Calculated properties

AlIn₇Sb₈ (Amm2)
functional: HSE06
longest distance from In to its first shell of neighbours: 2.862 Å

AlIn₄As₅ (Cm), -1.5% equibiaxial strain in (100)
functional: HSE06
longest distance from In to its first shell of neighbours: 2.646 Å
strain normal to the (100) plane: 1.087 %

In₃Sr₇O₂ (Cmmm), [100] axis strained uniaxially by -2%
functional: r2SCAN
longest distance from In to its first shell of neighbours: 3.838 Å
mean transverse strain: 0.566 %

InSc₆YN₈ (C2/m), +1% equibiaxial strain in (001)
functional: r2SCAN
longest distance from In to its first shell of neighbours: 2.408 Å
strain normal to the (001) plane: -0.548 %

In₄PdNi₃Sr₄ (Pm), -2% equibiaxial strain in (010)
functional: r2SCAN
longest distance from In to its first shell of neighbours: 2.872 Å
strain normal to the (010) plane: 2.301 %

In₃AsSb₂ (Cm), [010] axis strained uniaxially by -0.8%
functional: PBEsol
longest distance from In to its first shell of neighbours: 3.853 Å

In₄Al₈Fe₉ (P1)
functional: PBEsol
longest distance from In to its first shell of neighbours: 3.335 Å

In₄Cu₄Se₇S (Imm2), [010] axis strained uniaxially by -1.2%
functional: r2SCAN
longest distance from In to its first shell of neighbours: 2.616 Å
mean transverse strain: 0.384 %